Calculated properties

Compound  Case  Functional  Remark  Desorption energy of the etch product [eV]
(01$\bar{1}$2) GaF$_{3}$ with one additional GaF$_{3}$ unit  reaction Ga(TMEDA)* + 3 F* → GaF3(TMEDA)(g) (TMEDA = tetramethylethylenediamine) at the added Ga atom (originally bonded to 6 F), 2.01 nm² cell  ωB97M-V//r²SCAN+rVV10  not checked against measurements  3.74
ScF3(100) at its fivefold site  reaction Sc(C2H5)2* + F* → Sc vacancy + ScF(C2H5)2(g) at a top Sc atom (originally bonded to 5 F), 1.62 nm² cell  RPBE//r²SCAN+rVV10  not checked against measurements; includes a rearrangement of the surface; the vacancy's form may be peculiar to r2SCAN+rVV10  3.36
(100) HfF$_{4}$ with one additional HfF$_{4}$ unit  reaction Hf(C2H5)4* → Hf(C2H5)4(g) at the added Hf atom (originally bonded to 6 F), 1.52 nm² cell  RPBE//r²SCAN+rVV10  not checked against measurements  -0.54
fluorinated monoclinic HfO$_{2}$($\bar{1}$11) surface at a F coverage of 18.3 nm⁻²  reaction Hf(NMe2)2* + 2 F* → Hf vacancy + HfF2(NMe2)2(g) at a top Hf atom (originally bonded to 6 F; already out on the surface, 6.3 Å from its lattice site), in a rebuilt form of the surface, 1.31 nm² cell  ωB97M-V//r²SCAN+rVV10  not checked against measurements; includes a rearrangement of the surface; the surface has many rebuilt forms, and lower ones may exist; the surface is metastable, as it has a lower form  3.11
CuCl$_{2}$(001)  reaction Cu(CH3COO)2* → Cu vacancy + Cu(CH3COO)2(g) at a top Cu atom (originally bonded to 4 Cl), 1.67 nm² cell  rev-vdW-DF2//r²SCAN+rVV10  not checked against measurements; a lower magnetic state may exist; its electronic state is in doubt  1.94
(01$\bar{1}$2) surface of α-AlF$_{3}$ at its hexacoordinate site  reaction Al(CF3COO)2* + F* → Al vacancy + AlF(CF3COO)2(g) at a top Al atom (originally bonded to 6 F), 1.92 nm² cell  ωB97M-V//r²SCAN+rVV10  not checked against measurements; a state may be metastable  6.64
HfF4(100)  reaction Hf(dmae)* + 3 F* → Hf vacancy + HfF3(dmae)(g) (dmae = 2-dimethylaminoethoxide) at a top Hf atom (originally bonded to 6 F), 1.52 nm² cell  ωB97M-V//r²SCAN+rVV10  not checked against measurements  4.58
amorphous ZrF$_{4}$  reaction ZrH4* → Zr vacancy + ZrH4(g) at a top Zr atom (originally bonded to 6 F), 1.39 nm² cell  RPBE//r²SCAN+rVV10  not checked against measurements; one site of one small amorphous model  2.94
fluorinated α-Al2O3(0001), with 15.3 F per nm²  reaction Al(NH2)3* → Al vacancy + Al(NH2)3(g) at a top Al atom (originally bonded to 3 O and 3 F), 1.37 nm² cell  r²SCAN+rVV10  not checked against measurements  5.07
SnF4(001)  reaction Sn(CH3COO)3* + F* → Sn vacancy + SnF(CH3COO)3(g) at a top Sn atom (originally bonded to 6 F), 1.65 nm² cell  r²SCAN+rVV10  not checked against measurements  3.98
BaF$_{2}$(111)  reaction Ba(HCOO)2* → Ba vacancy + Ba(HCOO)2(g) at a top Ba atom (originally bonded to 7 F), 1.48 nm² cell  ωB97M-V//r²SCAN+rVV10  not checked against measurements  5.38